Calculated properties

LaZrGe (I4/mmm), Ga substituting for Ge, 1 in 10 | LDA | density of states within about 0.4 eV of the Fermi energy 1.265 states/eV per atom
lithium metagallate (I$\bar{4}$2d) | HSE | heat of formation -2.1 eV atom⁻¹
Ga$_5$P$_2$Sb$_3$ (Imm2) | HSE | heat of formation -0.3 eV atom⁻¹
hafnium(IV) sulfide (R$\bar{3}$m), 2D sheet, 3 layers | HSE12 | conduction band minimum below the vacuum level 4.9 eV
chalcopyrite copper aluminium disulphide, substitutional Sn on the Cu site (Sn$_{Cu}$), 1 in 10 | GGA-PBEsol | substitution energy E$_{sub}$ 3.0 eV
MgSc5Ir4 (P4/mmm), (101) surface, 12.3 Å film | r²SCAN | surface energy σ 2.1 J/m^2
InSb2Se (R3m), sheet, 3 layers | HSEsol | density of states within about 0.2 eV of the Fermi energy 0.332 states/eV per atom
Mg2Cd3Se2Te3 (I-4m2), (100) surface, 6.7 Å film | r²SCAN | VBM depth below vacuum 5.8 eV
Ti$_3$O$_4$ (I4/mmm), substitutional F on the O site (F$_{O}$) (4-fold site), 1 in 20 | r2SCAN+D3(BJ)-ATM | substitution energy E$_{sub}$ 0.9 eV
TaSn$_2$Se$_6$ (C2/m), 2D sheet, 2 layers | r2SCAN+D3(BJ) | cleavage energy 0.3 J/m^2
Ir2S3 (Pbcn), (010) surface, 12.0 Å film | r²SCAN | VBM depth below vacuum 5.5 eV
La$_2$Au$_7$Al$_3$ (P2/m), substitutional Si on the Al site (Si$_{Al}$) (next to 2 Al and 6 Au), 1 in 6 | r²SCAN | a-axis lattice constant 5.810 angstrom | unit-cell edge length b 4.469 angstrom | cell parameter along the c axis 9.303 angstrom | average distance from the dopant site to its 8 nearest neighbors 2.796 angstrom | relative variation of the volume per atom -0.368 %
Ca$_3$InN$_3$ (Cmcm), (001) surface plane, 5.0 Å film | HISS | calculated energy gap 1.7 eV
Ca2CuO2Cl2 (I4/mmm), (100) surface, 9.6 Å film | r²SCAN | surface energy σ 1.0 J/m^2
Zr$_6$NO$_2$ (Pnnm) | GGA-PBEsol | density of states within about 0.4 eV of the Fermi energy 0.596 states/eV per atom
α-plumbic oxide, substitutional Ge on the Pb site (Ge$_{Pb}$), 1 in 8 | LDA | calculated HOMO-LUMO energy gap ΔE$_{HL}$ 0.000 eV